{"compound": "CoLaCa", "space_group": "Cmcm", "method": "DFT-r2SCAN", "mean Bader charge (Ca) [e]": 0.20, "mean Bader charge (La) [e]": 0.97, "mean Bader charge (Co) [e]": -1.17}
{"compound": "ZnCuPdTi", "space_group": "F-43m", "method": "DFT-r2SCAN", "mean Bader charge (Ti) [e]": 1.47, "mean Bader charge (Pd) [e]": -1.12, "mean Bader charge (Cu) [e]": -0.46, "mean Bader charge (Zn) [e]": 0.11}
{"compound": "GaBa3Sb3", "space_group": "Pnma", "method": "r²SCAN+rVV10", "mean Bader charge (Ba) [e]": 1.32, "mean Bader charge (Ga) [e]": 0.15, "mean Bader charge (Sb) [e]": -1.37}
{"compound": "Pd2SrF6", "space_group": "C2/m", "method": "r²SCAN+rVV10", "mean Bader charge (Sr) [e]": 1.74, "mean Bader charge (Pd) [e]": 1.16, "mean Bader charge (F) [e]": -0.68}
{"compound": "Li2SnO6H6", "space_group": "P21/c", "method": "DFT-r2SCAN", "mean Bader charge (Li) [e]": 0.90, "mean Bader charge (Sn) [e]": 2.61, "mean Bader charge (O) [e]": -1.34, "mean Bader charge (H) [e]": 0.61}
{"compound": "UCs3Cl6", "space_group": "P21/c", "method": "r²SCAN+U", "mean Bader charge (Cs) [e]": 0.88, "mean Bader charge (U) [e]": 2.13, "mean Bader charge (Cl) [e]": -0.80}
{"compound": "Sc2Co2Ga", "space_group": "Immm", "method": "DFT-r2SCAN", "mean Bader charge (Sc) [e]": 1.48, "mean Bader charge (Co) [e]": -1.17, "mean Bader charge (Ga) [e]": -0.63}
{"compound": "MoSc4Si3", "space_group": "I4/mcm", "method": "DFT-r2SCAN", "mean Bader charge (Sc) [e]": 1.44, "mean Bader charge (Mo) [e]": -0.23, "mean Bader charge (Si) [e]": -1.84}